Calculated properties

A B-for-Zn substitution in ZnTe (q = +1) was studied in GGA-PBEsol, where its boron–tellurium distance for the 4 closest tellurium neighbors equals 2.34 angstrom and its k_stretch(B–Te) for the 4 nearest Te atoms equals 3.8 eV/Å².